DFT results

Task: estimate the DFT-r2SCAN result for Ca2Pd3Au9 [#21].
Answer: resistivity times mean free path along worst axis 34.4 ×10⁻¹⁶ Ω m²

Task: estimate the DFT-r2SCAN result for La4Ni3Zn [Pmm2].
Answer: resistivity times mean free path along worst axis 26.3 ×10⁻¹⁶ Ω m²

Task: estimate the DFT-r2SCAN result for Ba2PdPt3Al4 [#115].
Answer: resistivity times mean free path along worst axis 39.6 ×10⁻¹⁶ Ω m²

Task: estimate the DFT-r2SCAN result for La8Ge5S [#82].
Answer: resistivity times mean free path along worst axis 47.2 ×10⁻¹⁶ Ω m² and spin polarisation of current 51 %

Task: estimate the DFT-r2SCAN result for Pd5Ag2 [#166].
Answer: resistivity times mean free path along worst axis 12.6 ×10⁻¹⁶ Ω m²

Q: What does DFT-r2SCAN give for Y5Ni2Ga [I4/mcm]?
A: The resistivity times mean free path along worst axis is 25.4 ×10⁻¹⁶ Ω m² and the spin polarisation of current is -10 %.

Q: What does DFT-r2SCAN give for Ni2Pd5Au5 [C2/m]?
A: The resistivity times mean free path along worst axis is 15.1 ×10⁻¹⁶ Ω m² and the spin polarisation of current is 43 %.

Task: estimate the r²SCAN+rVV10 result for Ca3Bi4 [Cmcm].
Answer: resistivity times mean free path along worst axis 79.0 ×10⁻¹⁶ Ω m²

Task: estimate the r²SCAN+rVV10 result for Ca2RhBi2 [#12].
Answer: resistivity times mean free path along worst axis 33.2 ×10⁻¹⁶ Ω m²

Q: What does DFT-r2SCAN give for CoNi2PdAl4 [#166]?
A: The resistivity times mean free path along worst axis is 20.4 ×10⁻¹⁶ Ω m².

Q: What does DFT-r2SCAN give for Li3Tl2 [R-3m]?
A: The resistivity times mean free path along worst axis is 23.6 ×10⁻¹⁶ Ω m².

Task: estimate the DFT-r2SCAN result for NiRhPtAl [#119].
Answer: resistivity times mean free path along worst axis 14.1 ×10⁻¹⁶ Ω m² and spin polarisation of current 70 %